Computed values

| crystal | symmetry | method | formation energy [eV per atom] |
|---|---|---|---|
| Cd4 Ge1 S6 | Cc | HSE06 | -0.7 |
| Ca36N11Te18F | C2 | HSEsol | -1.5 |
| Bi3 La6 Ru1 Se2 | C2/m | r²SCAN+rVV10 | -1.4 |
| O1 V3 | C2/m | r2SCAN | -1.1 |
| Mn1 N1 | P4/mmm | r2SCAN | -0.5 |
| Al8 C7 Sr2 | R-3m | r2SCAN | -0.2 |
| Nb4SeS7 | P-3m1 | r²SCAN+rVV10 | -1.2 |
| Al2 Ir2 Pt1 Sb1 Ta3 | I-4m2 | r2SCAN | -0.7 |
| Ni2 Sb1 Zr1 | P6_3/mmc | r2SCAN | -0.6 |
| Be1 Cd2 O3 | Cmcm | r2SCAN | -1.6 |
| Ni1 O3 Pd1 | P2_1/c | r2SCAN | -0.8 |
| CsScTe2 | C2/c | r2SCAN | -1.4 |
| Hf5 Li1 O30 Y1 Zr10 | P1 | r2SCAN | -3.6 |
| Ir6 Na1 Rb1 Si6 Sr2 | P4mm | r²SCAN+rVV10 | -0.8 |
| Nb1 Re2 Ta1 | Fm-3m | r2SCAN | -0.4 |
| B6 Co20 Pa3 | Fm-3m | r2SCAN | -0.2 |